With HSE06, we obtain for monoclinic TaLaBa2O6 (C2/m, #12) (remark: without LO-TO splitting) a highest phonon wavenumber at q = 0 (without LO–TO splitting) of 793 cm-1.
Calculations on rhombohedral In10CaO16 (R3m, #160) with r2SCAN yield a magnetic moment of 0.00 μB/atom.